crystal & space group & system & functional & remark & result \\
\hline
adsorbate-free (111) surface of CoSi$_{2}$ with Si/Co/Si as its top three atomic layers & - & surface Co atom (bonded to H and 7 Si, and to Al of the adsorbate; 0.4 Å below the adsorbate-free surface's top heavy atom) beside reacted AlHMe2 (split into CH3Al (on Co and Si), H (on Co and Si) and CH3 (on Si)), coverage 0.91 per nm² & r²SCAN on r²SCAN+rVV10 geometries & other products may be lower & ground-state partial charge on Co from Bader analysis -0.91 e; Bader charge on Co in the core-hole state, including the charge of the hole -0.64 e \\
pristine Co(0001) & - & surface Co atom (bonded to 9 Co, and to F of the adsorbate; 0.2 Å above the adsorbate-free surface's top heavy atom; one of 6 alike) beside reacted MoF6 (split into F5Mo (on Co) and F (on Co)), coverage 1.19 per nm² & r²SCAN on r²SCAN+rVV10 geometries & other products may be lower & ground-state partial charge on Co from Bader analysis 0.24 e; Bader charge on Co in the core-hole state, including the charge of the hole 0.10 e; ground-state local spin moment of Co 1.94 Bohr magnetons; μ$_{spin}$(Co) with the core hole 0.59 Bohr magnetons \\
Co adatom on free-standing 1L 1H-WSe$_{2}$ with one top-face Se atom exchanged for O & - & where it lands from below & r²SCAN+rVV10 & - & Bader charge of Co 0.35 e; m$_{Hirshfeld}$(Co) 1.19 Bohr magnetons; N↑ − N↓ 1 Bohr magnetons; nearest-neighbour Co–Se distance 2.21 Å; nearest-neighbour Co–W distance 2.57 Å \\
tungsten mononitride & Pm-3m & cobalt hopping between interstitial positions & DFT (r2SCAN) & - & Bader charge on Co in the most stable configuration 1.13 e; magnetic moment of the cobalt atom in the minimum-energy configuration 0.0 Bohr magnetons; ΔV$_{rel}$ (ground state) 6.8 Å^3; shortest Co-N distance in the lowest-energy state 1.97 Å \\